According to AM05, Cu<sub>3</sub>Ni<sub>3</sub>Sc<sub>2</sub> (R32, No. 155) has a V/N of 13 A^3/atom.

At the LDA level, Au<sub>3</sub>Co (I4/mmm, No. 139) (remark: not the ground state) shows a magnetocrystalline anisotropy energy density (positive for an easy axis) of 0.727 MJ/m³, an orbital part of the moment on the most strongly magnetic element of 0.072 μ_B, a Voigt-Reuss-Hill Poisson ratio ν<sub>VRH</sub> of 0.420, a speed of sound (longitudinal, polycrystalline) of 3.671 km/s, an aggregate shear-wave velocity V<sub>S</sub> of 1.360 km/s and a Debye characteristic temperature from elastic data of 185.9 K.

At the r2SCAN+rVV10 level, HfSiTa (P-62m, No. 189) (on the lattice of HfMoSi) shows a D(E) averaged from about 0.2 eV below to about 0.2 eV above E<sub>F</sub> of 0.844 states/eV per atom.

According to BEEF-vdW, ordered PbHgSe<sub>0.5</sub>Te<sub>1.5</sub> (R-3m, No. 166) (remark: doubtful: it includes the strain energy of another functional's geometry) has a ΔH<sub>f</sub> of -0.1 eV atom⁻¹.

According to HSEsol, Al<sub>2</sub>Ni (Fm-3m, No. 225) has a V/N of 15 A^3/atom.

According to HSE06, H<sub>6</sub>RhY (R-3m, No. 166) (-3% uniaxial strain along [0001]) has a calculated energy band gap of 2.0 eV.

At the r2SCAN level, ordered Mg<sub>0.5</sub>Cd<sub>0.5</sub>S<sub>0.5</sub>Se<sub>0.5</sub> (R3m, No. 160) (+0.75% uniaxial strain along [0001]) shows a total energy per atom referenced to zero strain of 0.310 meV atom⁻¹ and a uniaxial stress (tension positive) of 0.516 GPa.

According to r2SCAN, OsRhPtNi (Pmmm) (+3.6% biaxial strain in the (010) plane, other dimensions held) has a D(E) averaged from about 0.2 eV below to about 0.2 eV above E<sub>F</sub> of 1.564 states/eV per atom, a Fermi velocity averaged over the Fermi surface of 2.885 10⁵ m/s, a total energy per atom referenced to zero strain of 65.00 meV atom⁻¹ and a mean in-plane stress σ<sub>∥</sub> (positive = tensile) of 19.52 GPa.

At the HSE06 level, Na2LiSbTe4 (I-4) shows a calculated minimum vertical band gap of 0.818 eV and a m<sub>h</sub>* (harmonic average over directions) of 0.632 m₀.

According to PET-OMAD-S (machine-learned potential), ordered Cd<sub>0.75</sub>Hg<sub>0.25</sub>S<sub>0.25</sub>Se<sub>0.75</sub> (Pm, No. 6) (remark: without LO-TO splitting) has a highest optical phonon frequency at Γ of 257 cm⁻¹.

According to r2SCAN, Al<sub>3</sub>Co<sub>2</sub>Fe<sub>2</sub>Si (P4/mmm, No. 123) (P4/mmm order with 8% unlike pairs) (remark: doubtful: the run may have ended in a false, metastable or unconverged electronic or spin state) has a spin polarisation near the Fermi level of 23.44 %.

At the HSE06 level, Al<sub>3</sub>Cu<sub>3</sub>Se<sub>8</sub>Si (P-4, No. 81) shows a calculated energy band gap of 2.6 eV.

According to PBEsol, Hf4NbFe5 (P4/mmm) (spins alternating (110) planes) has a calculated energy band gap of 0.0 eV.

At the r2SCAN level, AgCo<sub>4</sub>Ti<sub>5</sub> (P4/mmm, No. 123) (remark: doubtful; without LO-TO splitting) shows a highest optical phonon frequency at Γ of 328 cm⁻¹.

At the mBEEF level, B<sub>4</sub>Co<sub>3</sub>Ir<sub>3</sub>Sc<sub>2</sub> (P6/mmm, No. 191) (+3.38% shear strain between [1-100] and [0001]) shows a D(E) averaged from about 0.4 eV below to about 0.4 eV above E<sub>F</sub> of 0.374 states/eV per atom, a spin polarisation near the Fermi level of 25.48 % and a largest single-site spin moment (m<sub>max</sub>) of 0.691 μ_B.

At the r2SCAN+rVV10 level, Mo2HfPtSe8 (P2/m) (at 2 GPa) shows a cell parameter a of 6.243 Å, a cell parameter along the b axis of 3.518 Å, a lattice parameter c of 11.60 Å, a volumetric mass density of 7.804 g/cm³, an average nearest-neighbour interatomic distance of 2.549 Å and an avg. NN distance at the Hf site (6 neighbors) of 2.633 Å.

At the r2SCAN level, CdHgZn2Te2Se2 (P1) shows a m<sub>h</sub>* (harmonic average over directions) of 0.173 m₀.

Measurements on O2Si (amorphous) find a Young's modulus of 75 GPa (298 K). Measurements on O2Si (amorphous, vitreous) find a shear modulus of 31 GPa (298 K). According to PBEsol+D3(BJ), β-cristobalite O<sub>2</sub>Si (I-42d, No. 122) has a Voigt–Reuss–Hill shear modulus of 28.30 GPa, a VRH-averaged elastic modulus E of 61.02 GPa, an elastic constant C<sub>11</sub> of 79.02 GPa, an elastic constant C<sub>12</sub> of -35.08 GPa and an elastic constant C<sub>13</sub> of 16.87 GPa.

At the EAM (force field) level, PdTa<sub>3</sub> (Pm-3n, No. 223) shows a speed of sound (longitudinal, polycrystalline) of 4.064 km/s, an aggregate shear-wave velocity V<sub>S</sub> of 1.813 km/s and a Debye characteristic temperature from elastic data of 230.9 K.

At the MS2 level, a 2D sheet of S<sub>2</sub>Zr (on the lattice of SnS2) shows a m<sub>h</sub>* (harmonic average over directions) of 0.287 m₀.

At the PET-OMat-S (machine-learned potential) level, Ir<sub>2</sub>NiSe<sub>4</sub> (C2/m, No. 12) (-1.6% uniaxial strain along [001]) shows a V/N of 19 A^3/atom.

At the WC+SOC level, CaHfN2 (Imma) (P-1 order) shows a D(E) averaged from about 0.4 eV below to about 0.4 eV above E<sub>F</sub> of 0.116 states/eV per atom.

According to PBEsol, AgCu<sub>12</sub>Ge<sub>2</sub>Ni (Imm2, No. 44) (-2.4% biaxial strain in the (001) plane) has a V/N of 12 A^3/atom.

According to OFR2, HfNb<sub>2</sub>Ni<sub>4</sub>Si<sub>8</sub>Ta (I4mm, No. 107) (no spin) (remark: doubtful: it includes the strain energy of another functional's geometry) has an energy with respect to the ferromagnetically initialized state of 8.81 meV per Ni atom.